[PET-OMat-S (machine-learned potential)] LiScSTe (Pmm2, no. 25): Voigt–Reuss–Hill shear modulus = 30.38 GPa, Young's modulus (Voigt–Reuss–Hill average) = 75.87 GPa, Voigt-Reuss-Hill Poisson ratio ν_VRH = 0.249, aggregate compressional wave velocity VP = 4.847 km/s, shear sound speed (polycrystalline) = 2.803 km/s, Debye temperature ΘD from the average sound velocity = 327.1 K
[vdW-DF-cx] TaWS2Se2 (P3m1, no. 156), -2.4% (0001) biaxial strain, out-of-plane dimension fixed: N(E) within ~0.2 eV of EF = 0.441 states/eV per atom
[mBJ] BaCu2O2 (I41/amd, no. 141), (100)-plane biaxial strain: -1.5%: calculated lowest direct band-gap energy E_dir = 1.522 eV
[PBE] Mn2STe (P21/m, no. 11): calculated bandgap = 0.00 eV
[WC] CuCo3 (Cmmm, no. 65), constrained to the IrCo3 lattice: N(E) within ~0.2 eV of EF = 1.264 states/eV per atom, ⟨vF⟩ = 2.467 10⁵ m/s, spin polarization near the Fermi level = -72.79 %, maximum site-projected spin moment = 1.768 μB
[HSE06@PBE] rock-salt NaI, at 0.5 GPa: calculated bandgap = 4.66 eV; vs observed: NaI (Fm-3m) at ambient pressure: band gap 5.96 eV (from Wannier series limit, n=1 and 2 lines, optical exciton series)
[PBE] Al4C2Ge (R3m, no. 160): a-axis length = 3.230 Å, c = 33.92 Å, mass per unit volume = 3.325 g/cm3, average nearest-neighbor distance = 2.139 Å, shortest bond length from C to its first coordination sphere = 1.892 Å, distance from C to its farthest first-shell neighbor = 2.139 Å
[r2SCAN] TaNb2N3 (P-3m1, no. 164): N(E) within ~0.2 eV of EF = 0.404 states/eV per atom
[PBEsol] Sc4O3S3 (P2/m, no. 10), at 16 GPa: average volume per atom = 13.2 Å^3/atom
[r2SCAN] CdAs2 (Pna21, no. 33): lowest ω_opt(Γ) (< 0 if imaginary) = 41.23 cm^-1
[PBEsol] Mn2AlTaO6 (Fm-3m, no. 225), constrained to the Mg2AlTaO6 lattice (remark: doubtful): calculated bandgap = 1.08 eV
[r2SCAN+D3(BJ)-ATM] NbWS4 (P-6m2), +4.5% biaxial strain in the (0001) plane: average volume per atom = 20.4 Å^3/atom
[r2SCAN] Mn4PbO8 (C2/m, no. 12): maximum site-projected spin moment = 4.170 μB
[revPBE] Cd4Se3Te (P3m1, no. 156), (0001)-plane biaxial strain: +2.4%: calculated lowest direct band-gap energy E_dir = 0.254 eV
[PBEsol] TiPtSi4 (F222, no. 22), at 20 GPa: average volume per atom = 12.7 Å^3/atom
[HSE06] Si3GeSn2 (P3m1, no. 156): calculated lowest direct band-gap energy E_dir = 0.291 eV